Calculated properties

r²SCAN gives NiZrAs (space group Pnma) a mean Bader charge (Zr) of 1.49 e, a mean Bader charge (Ni) of -0.34 e and a mean Bader charge (As) of -1.15 e.
r2SCAN+rVV10 gives Te₃Br (space group P-1) a mean Bader charge (Te) of 0.18 e and a mean Bader charge (Br) of -0.54 e.